Calculated properties

electron-impact ion-pair formation from gas-phase In(SiH3) giving In⁺ + SiH3⁻ was studied in CCSD(T)//ωB97X-D3(BJ) (remark: not checked against measurements), where its thermodynamic energy threshold E_thr at 0 K equals 6.40 eV. Within HSE06 hybrid DFT, an O vacancy in amorphous InGaZnO4 of low density (5.53 g/cm³) (mean over 5 sites with 2 In + 1 Ga around the O site) (remark: a learned potential made the glass; probably too shallow; leaves out levels buried in the valence band; some of its traps are shallow in r2SCAN, and may ionise in a larger cell) is found to have an EKS − E_CBM for the filled defect level, q = 0 of -1.64 eV.